According to r2SCAN meta-GGA, Cu$_{2}$ThP$_{2}$ [P-3m1, No. 164] has an E above hull of 27 meV atom⁻¹, a cohesive energy E$_{c}$ of 4.98 eV/atom, a mass density of 7.74 g/cm³ and a spin-orbit-corrected formation energy per atom of -0.874 eV/atom.
At the r2SCAN meta-GGA level, MnNd$_{2}$BaS$_{5}$ [I4/mcm, No. 140] (at 300 K) shows a median free path ℓ of the phonons that carry heat of 14 nm, a median velocity of the phonons responsible for heat conduction of 2.3 km s⁻¹ and a median τ$_{ph}$ (heat carriers) of 5.8 ps.
At the r2SCAN+U level, Eu2FeH6 [Fm-3m] (remark: without LO-TO splitting) shows a top zone-centre optical mode of 1561 cm⁻¹.
According to HSE06 hybrid DFT, C$_{3}$H$_{12}$Li$_{2}$N$_{6}$O$_{7}$S [C2/c, No. 15] has a high-frequency dielectric constant ε$_{∞}$ of 2.35, an index of refraction (n) of 1.53, an optical birefringence of 0.089, a normal-incidence reflectivity from ε$_{∞}$ of 0.044 and an α$_{e}$ of 20.5 Å³ per formula unit.
At the r2SCAN meta-GGA level, Sn$_{3}$La$_{5}$ [P6$_{3}$/mcm, No. 193] shows an α$_{a}$ (300 K) of 5.8 ×10⁻⁶ K⁻¹, a linear thermal expansion coefficient α$_{b}$ at 300 K of 5.8 ×10⁻⁶ K⁻¹ and an axial thermal expansivity α$_{c}$ at 300 K of 17.9 ×10⁻⁶ K⁻¹.
According to r2SCAN+SOC, free carriers (electrons) in Ti$_{2}$HfMg$_{3}$N$_{6}$ [C2/m, No. 12] (remark: The undoped crystal's own electrons and holes change the coefficient by 10 μV/K or more up to 10¹⁸ per cm³ at 900 K, and the second set's often at heavier doping and lower temperature too. Those values hang on the gap, and on giving electrons and holes the same relaxation time. r2SCAN usually makes a gap too narrow. HSE06 gives these bands a gap of 1.49 eV) has a thermopower at 900 K for a doping level of 1e+18 cm⁻³ of -393 μV/K, a thermopower at 900 K for a doping level of 1e+19 cm⁻³ of -464 μV/K, a thermopower at 900 K for a doping level of 1e+20 cm⁻³ of -276 μV/K and a thermopower at 900 K for a doping level of 1e+21 cm⁻³ of -108 μV/K.
According to r2SCAN+SOC, electrons in ZnO2 [Pa-3] has a maximum S²σ/τ at 300 K of 46 ×10¹⁰ W/(m K² s), a maximum S²σ/τ at 600 K of 67 ×10¹⁰ W/(m K² s) and a maximum S²σ/τ at 900 K of 80 ×10¹⁰ W/(m K² s).
At the r2SCAN meta-GGA level, CsPO$_{2}$N$_{2}$H$_{4}$ [P4$_{3}$2$_{1}$2, No. 96] shows a largest electro-optic tensor element r$_{ij}$ of 0.06 pm/V, a largest EO figure of merit n³r of 0.26 pm/V and a highest n³r normalized by the relative permittivity in the field direction of 0.05 pm/V.
At the r2SCAN+U+rVV10 level, chromium(III) bromide [R-3, No. 148] shows a one-dimensional rms displacement of Cr atoms at 298 K of 0.107 Å and a one-dimensional rms displacement of Br atoms at 298 K of 0.123 Å.
According to r2SCAN+SOC, Bi$_{4}$PbTe$_{7}$ [P-3m1, No. 164] (remark: The undoped crystal's own electrons and holes change the coefficient by 10 μV/K or more up to 10¹⁹ per cm³ at 300 K, up to 10²⁰ at 600 K and up to 10²⁰ at 900 K, and the second set's often at heavier doping and lower temperature too. Those values, of which some even have their sign reversed, hang on the gap, and on giving electrons and holes the same relaxation time. r2SCAN usually makes a gap too narrow. HSE06 gives these bands a gap of 0.07 eV) has a relaxation-time-normalized electrical conductivity of the undoped crystal parallel to the a axis at 300 K of 0.63 ×10¹⁸ per Ω m s, a relaxation-time-normalized electrical conductivity of the undoped crystal parallel to the a axis at 600 K of 3.4 ×10¹⁸ per Ω m s, a relaxation-time-normalized electrical conductivity of the undoped crystal parallel to the a axis at 900 K of 7.0 ×10¹⁸ per Ω m s, an intrinsic σ/τ along c at 300 K of 0.10 ×10¹⁸ per Ω m s, an intrinsic σ/τ along c at 600 K of 0.59 ×10¹⁸ per Ω m s and an intrinsic σ/τ along c at 900 K of 1.3 ×10¹⁸ per Ω m s.
According to r2SCAN+SOC, fibrous red P [P-1] has an intrinsic carrier concentration n$_{i}$ at T = 900 K of 4.5e+15 cm^-3.
At the r2SCAN meta-GGA level, SrIn4 [I4/mmm] (remark: has imaginary modes) shows a phonon ω$_{min}$ (imaginary modes negative) of -21 cm⁻¹ and a maximum phonon frequency of 183 cm⁻¹.
According to r2SCAN+rVV10, Ba2Ag2NpS5 [C2/m] (at 300 K) has a 50% thermal conductivity accumulation frequency of 32 cm⁻¹ and a 90% thermal conductivity accumulation frequency of 88 cm⁻¹.
At the r2SCAN meta-GGA level, Pb3GeO5 [P21] (remark: signs depend on the cell's orientation) shows a linear electro-optic coefficient r$_{12}$ of 0.31 pm/V and a linear electro-optic coefficient r$_{41}$ of -0.18 pm/V.
According to r2SCAN+SOC, valence-band holes in YbPo [Fm-3m, No. 225] (remark: The undoped crystal's own electrons and holes change the coefficient by 10 μV/K or more up to 10²¹ per cm³ at 300 K, up to 10²¹ at 600 K and up to 10²¹ at 900 K, and the second set's often at heavier doping and lower temperature too. Those values, of which some even have their sign reversed, hang on the overlap, and on giving electrons and holes the same relaxation time. r2SCAN can close a real gap. HSE06 gives these bands a gap of 0.45 eV; The holes are so heavy that they may hop rather than move in bands, which the calculation assumes) has a thermopower at 900 K for a doping level of 1e+18 cm⁻³ of -78 μV/K, a thermopower at 900 K for a doping level of 1e+19 cm⁻³ of -78 μV/K, a thermopower at 900 K for a doping level of 1e+20 cm⁻³ of -79 μV/K and a thermopower at 900 K for a doping level of 1e+21 cm⁻³ of -85 μV/K.
According to HSE06 hybrid DFT, CaB$_{2}$C$_{2}$ [I4/mcm, No. 140] has a high-frequency dielectric constant ε$_{∞}$ of 10.7, an index of refraction (n) of 3.27, an optical birefringence of 0.812, a normal-incidence reflectivity from ε$_{∞}$ of 0.282 and an α$_{e}$ of 9.62 Å³ per formula unit.
According to HSE06+SOC, valence-band holes in MgAgAs-type PbAuY has a maximum S²σ/τ at 300 K of 2.1 ×10¹⁰ W/(m K² s), a maximum S²σ/τ at 600 K of 7.4 ×10¹⁰ W/(m K² s) and a maximum S²σ/τ at 900 K of 15 ×10¹⁰ W/(m K² s).
According to r2SCAN+SOC, electrons in BaLaAuO3 [Cmcm] has a thermopower at 600 K for a doping level of 1e+18 cm⁻³ of -651 μV/K, a thermopower at 600 K for a doping level of 1e+19 cm⁻³ of -453 μV/K, a thermopower at 600 K for a doping level of 1e+20 cm⁻³ of -255 μV/K and a thermopower at 600 K for a doping level of 1e+21 cm⁻³ of -68 μV/K.
At the r2SCAN meta-GGA level, stannous tungstate [P2$_{1}$3, No. 198] shows a NLO coefficient d$_{powder}$ of 0.16 pm/V, a maximum second-order NLO coefficient d for co-polarized fundamental and SH waves of 0.22 pm/V, an index of refraction (n) of 2.003 and a nonlinear optical Miller delta δ$_{M}$ of 0.006 pm/V.
At the r2SCAN meta-GGA level, CaBiB$_{2}$O$_{6}$ [R-3, No. 148] (at 300 K) shows a wavenumber below which modes carry 50% of the heat in a polycrystal with 100 nm grains of 72 cm⁻¹ and a wavenumber below which modes carry 90% of the heat in a polycrystal with 100 nm grains of 199 cm⁻¹.
According to r2SCAN+rVV10, MnInAlTe4 [I-4] (at 600 K) has a phononic part of the thermal conductivity for heat flow along the crystallographic a axis of 1.5 W m-1 K-1, a lattice thermal conductivity along the b axis of 1.5 W m-1 K-1 and a phonon thermal conductivity parallel to c of 2.0 W m-1 K-1.
According to r2SCAN meta-GGA, rhombohedral AlBiO$_{3}$ [R3c, No. 161] has a frequency of the most intense Raman mode of 127 cm⁻¹, a percentage share of the strongest Raman line in the spectrum's area of 38, a Raman efficiency of the strongest peak of 940 ×10⁻⁹ per cm per sr, a Raman scattering efficiency integrated over the whole spectrum of 2500 ×10⁻⁹ per cm per sr and an average ion-clamped dielectric constant of 5.43.
According to r2SCAN+rVV10, AsS$_{2}$ [P-1, No. 2] has an As-projected mean phonon frequency of 150 cm⁻¹ and a S-projected mean phonon frequency of 234 cm⁻¹.
At the HSE06+SOC level, valence-band holes in double perovskite MgBa$_{2}$TeO$_{6}$ shows a thermopower at 900 K for a doping level of 1e+18 cm⁻³ of 847 μV/K, a thermopower at 900 K for a doping level of 1e+19 cm⁻³ of 649 μV/K, a thermopower at 900 K for a doping level of 1e+20 cm⁻³ of 451 μV/K and a thermopower at 900 K for a doping level of 1e+21 cm⁻³ of 253 μV/K.
At the r2SCAN+SOC level, free carriers (electrons) in Li$_{5}$NCl$_{2}$ [R-3m, No. 166] shows a thermopower at 300 K for a doping level of 1e+18 cm⁻³ of -496 μV/K, a thermopower at 300 K for a doping level of 1e+19 cm⁻³ of -300 μV/K, a thermopower at 300 K for a doping level of 1e+20 cm⁻³ of -128 μV/K and a thermopower at 300 K for a doping level of 1e+21 cm⁻³ of -37 μV/K.
At the r2SCAN meta-GGA level, barium borophosphate [P3$_{2}$21, No. 154] shows a largest electro-optic tensor element r$_{ij}$ of 0.47 pm/V, a largest EO figure of merit n³r of 2.17 pm/V and a highest n³r normalized by the relative permittivity in the field direction of 0.28 pm/V.
According to r2SCAN meta-GGA, Sc5AsS4 [Immm] has an ω$_{p}$ of 5.4 eV, a Fermi velocity v$_{F}$ (rms) of 0.66 ×10⁶ m/s, an ω$_{log}$ of 18 meV, a λ-weighted rms phonon frequency √⟨ω²⟩ of 21 meV, an EPC constant λ × second moment of the phonon energy ⟨ω²⟩ of 280 meV² and a phonon energy at which the cumulative electron-phonon coupling λ(ω) reaches half its total of 17 meV.
At the HSE06+SOC level, electrons in WGe2 [Pnma] shows a maximum S²σ/τ at 300 K of 2.7 ×10¹⁰ W/(m K² s), a maximum S²σ/τ at 600 K of 8.3 ×10¹⁰ W/(m K² s) and a maximum S²σ/τ at 900 K of 14 ×10¹⁰ W/(m K² s).
According to r2SCAN meta-GGA, Nb$_{4}$KO$_{5}$F [P4/mmm, No. 123] has a formation energy per atom of -2.55 eV/atom.
At the r2SCAN meta-GGA level, SnCaS$_{3}$ [R-3, No. 148] (at 300 K) shows a 50% thermal conductivity accumulation frequency of 41 cm⁻¹ and a 90% thermal conductivity accumulation frequency of 130 cm⁻¹.
At the r2SCAN+U level, FeNiCuF$_{6}$ [P4$_{2}$nm, No. 102] shows a F$_{vib}$(50 K) of 48 meV atom⁻¹, a F$_{vib}$(100 K) of 47 meV atom⁻¹, a F$_{vib}$(200 K) of 35 meV atom⁻¹, a F$_{vib}$(298 K) of 14 meV atom⁻¹, a F$_{vib}$(600 K) of -89 meV atom⁻¹ and a F$_{vib}$(1000 K) of -284 meV atom⁻¹.
At the r2SCAN and r2SCAN+rVV10 level, CuLaBaTe$_{3}$ [Pnma, No. 62] shows a highest LO frequency of the IR-active modes of 177 cm⁻¹.